First-principles data

| compound | space group | case | theory | remark | result |
|---|---|---|---|---|---|
| methyl-terminated amorphous SiO$_2$ with residual OH (2.8 Si-CH$_3$ and 1.4 OH per nm²), a model of SiOCH | - | tricarbonyl(trimethylenemethane)ruthenium adsorbed on a full inhibitor layer of bis(dimethylamino)dimethylsilane (bound by SiMe2(NMe2)2 + H* → SiC4H12N* + C2H7N; 0.7 per nm²), simulation cell cross-section 1.45 nm² | optB88-vdW//r2SCAN+rVV10 | not checked against measurements; one patch of a glass that a learned potential made; the slab may have a lower form | molecular adsorption energy (negative if bound) -0.80 eV |
| the aqueous reaction CH3C(O)OOH + Ge(OH)(GeH3)(SiH3)2 → CH3COOH + Ge(OH)(GeH3)(SiH3)(OSiH3) | - | undissociated molecules at 1 mol/L in pure water, no explicit solvent | DLPNO-CCSD(T)/CBS//B3LYP-D4 plus ωB97M-V/SMD solvation | checked against only a few measurements | Gibbs energy of reaction at 25 °C -450.2 kJ/mol |
| bond scission of adsorbed MoH$_2$ that gives MoH* and H* on molybdenum (111) | - | - | RPBE//rev-vdW-DF2 | this method puts whole depositions too far uphill | reaction energy (each species adsorbed separately) 0.11 eV |
| gas-phase reaction [InCl2(OH)]2 → 2 InCl2(OH) | - | - | a collision-limit estimate on ωB97M(2)//PBE0-D3(BJ) | not checked against measurements | log10 of an upper bound on the high-pressure rate constant in s⁻¹ (200 °C) -4.5; log10 of an upper bound on the high-pressure rate constant in s⁻¹ (300 °C) -0.1; log10 of an upper bound on the high-pressure rate constant in s⁻¹ (400 °C) 2.9 |
| CH$_3$C(O)$_2$CHC(CH$_3$)O* → acac* + O* on the Ru(0001) surface | - | acac: acetylacetonate | rev-vdW-DF2 | this method missed its lab check | activation barrier from the adsorbed reactant 0.20 eV |
| magnesium and hafnium co-doped AlN, hexagonal BN-like polymorph with planarity enforced, 12.5% and 12.5% of cation sites respectively | - | relaxed lattice parameters and positions (zero stress), one Al$_{36}$Mg$_6$Hf$_6$N$_{48}$ SQS, no configurational averaging | r2SCAN+rVV10 | - | effective coordination number of N 4.5; mean bond length of N 1.985 Å |
| bare Si(100) in the p(2×2) buckled-dimer reconstruction | - | Cl atom (bonded to Si of the surface; one of 2 alike) of reacted SnCl4 (split into Cl2Sn (on Si) and 2 × Cl (on Si)), 0.85 nm⁻² coverage | r2SCAN ΔSCF on r2SCAN+rVV10 geometries | not checked against measurements; other products may be lower | core-level Cl 2p3/2 binding-energy shift (relative to Cl bonded to Sn in gaseous SnCl4) -2.12 eV; initial-state part of the Cl 2p3/2 shift (relative to Cl bonded to Sn in gaseous SnCl4) -0.35 eV; final-state (screening) part of the Cl 2p3/2 shift (relative to Cl bonded to Sn in gaseous SnCl4) -1.77 eV |
| clean (100) surface of TiN | - | inhibitor layer of 1-hexyne (bound by BuCCH → C6H9* + ½ H2), simulation cell cross-section 1.78 nm² | r2SCAN+rVV10 | this method missed its lab check on layers' densities and losses; its electronic state is in doubt; the full layer is unfavourable at 200 °C and 100 Pa | saturation coverage (until sites run out or further molecules gain over 0.5 eV less than the first) 5.6 molecules per nm² |
| formation of CH$_3$(NHCH$_3$) and SiF(OH)$_3$ from Si(OH)$_3$(N(CH$_3$)$_2$) and HF in aqueous solution | - | 1 molar in pure water, molecules treated as undissociated, explicit solvent omitted | ωB97M-V/C-PCM//B3LYP-D4 | checked against only a few measurements | Gibbs energy of reaction at 25 °C -88.8 kJ/mol |
| 5-layer stack of WS2 in AbA BcB CbC BcB CaC stacking | - | stacking sequence read from the bottom up, capital letters denote anions | r2SCAN+rVV10 | not checked against measurements | mean electrostatic potential at layer 5's atoms minus layer 4's (from the bottom) -60.8 mV; electron transfer upward from layer 4 to layer 5 1.72 ×10¹² cm⁻² |
| melt-quenched amorphous InGaZnO$_4$ (quench rate 3 K/ps) | - | Ga atom (bonded to 4 O; 2.66 Å from the defect) at interstitial H (charge -1; as H on metal; nearest metals Zn at 1.7 Å, Zn at 1.9 Å, In at 2.2 Å, Ga at 2.7 Å and Ga at 3.1 Å) | LAK on r2SCAN geometries | such values missed their lab check; a learned potential made the glass; usually not the lowest form at this charge; includes a lasting rearrangement of the glass | quadrupole coupling C_Q of ⁷¹Ga 12.3 MHz |
| Al(iBu)3 adsorbed on bare Cu(111) | - | non-dissociative adsorption, θ = 0.67 nm⁻² | rev-vdW-DF2 | - | shortest bond from adsorbate Al to surface Cu 2.79 Å |
| Ti vacancy in a stack of amorphous HfO2 between TiN(001) electrodes with 5.2 more O per nm² | - | interface 1, electrode-side interfacial plane, coordination 5 N + 1 O, 8.6×10^13 cm^-2 | DFT (r2SCAN) | one site in one model; includes another atom's leaving its site; only its sign was checked against measurements | shift of the electron barrier (positive if the effective work function rises) 0.00 eV |
| gaseous GeHEt3⁺ | - | doublet, cation of: triethylgermane | ωB97X-D3(BJ) | - | lowest Hirshfeld spin population on one ethyl ligand 0.05; highest Hirshfeld spin population on one ethyl ligand 0.69 |
| hcp Cd | No. 194 | crystal structure from r2SCAN | hybrid DFT (HSE06) | - | mean Fermi velocity 17.2 ×10⁵ m/s |
| β-Si$_3$N$_4$ (0001) with surface densities of 6.0 nm⁻² for NH$_2$ and 6.0 nm⁻² for NH | - | W atom (in F4H2NW; bonded to 4 F and N, and to N of the surface) of the adsorbed product of the step N-WF5* + NH3 → N-WF4(NH2)* + HF (earlier: WF6 binds at N-H and loses F as HF), 0.67 nm⁻² coverage | r2SCAN+rVV10 | the product may have lower forms | shortest bond length W-F 1.91 Å; longest bond length W-F 1.97 Å; bond length W-N 1.94 Å; bond length W-N (to the surface) 1.79 Å; height above the adsorbate-free surface's top heavy atom 1.5 Å |